{"compound": "Ge2BiSb3Te8", "space_group": "Cm", "method": "rev-vdW-DF2", "formation energy per atom [eV atom⁻¹]": -0.12}
{"compound": "TaNb2V3N6", "space_group": "P-6", "method": "PET-MAD-S 1.6 (machine-learned potential)", "K_0 [GPa]": 303}
{"compound": "Ni2AuIn3", "space_group": "Cmmm", "method": "DFT (PBE)", "volume per atom [A^3/atom]": 19.4}
{"compound": "CuPt-ordered In0.5Ga0.5As(11-20) surface", "space_group": "R3m", "system": "film 4.2 angstroms in thickness", "method": "DFT (PBE)", "ionization potential (IP) [eV]": 5.03}
{"compound": "Sn2Sb2Se5(010) surface", "space_group": "Cm", "system": "film 11.8 angstroms in thickness", "method": "DFT (r2SCAN)", "electron affinity [eV]": 3.75}
{"compound": "Zr4N4Cl3Br", "system": "2D slab", "method": "r2SCAN+D3(BJ)-ATM", "remark": "doubtful", "ionization potential (IP) [eV]": 6.80}
{"compound": "Ni3Sn", "space_group": "Pmmn", "system": "neutral Ni-site vacancy (V_Ni) (site 2 of 2), supercell of 32 atoms", "method": "DFT (PBEsol)", "mean density of states in a window of roughly ±0.4 eV centred on E_F [states/eV per atom]": 0.788}
{"compound": "ordered Mg0.5Cd0.5O", "space_group": "P4/mmm", "method": "rVV10", "K_0 [GPa]": 138}
{"compound": "In3NPAs(11-20) surface", "space_group": "P3m1", "system": "film 6.0 angstroms in thickness", "method": "DFT (PBEsol)", "specific surface energy [J m⁻²]": 0.56}
{"compound": "rock-salt manganese monoxide(001) surface", "system": "film 13.3 angstroms in thickness", "method": "DFT (PBE)", "remark": "not the ground state", "electron work function [eV]": 3.12}
{"compound": "BiSb3Se3Te3", "space_group": "Cm", "method": "PET-OMat-S (machine-learned potential)", "wavenumber of the lowest-lying optical phonon at the Brillouin zone centre (negative if imaginary) [cm-1]": 38.37}
{"compound": "CdAl", "space_group": "R-3m", "system": "(10-10) surface, 5.1 Å film", "method": "DFT (PBEsol)", "remark": "doubtful", "mean density of states in a window of roughly ±0.2 eV centred on E_F [states/eV per atom]": 0.273}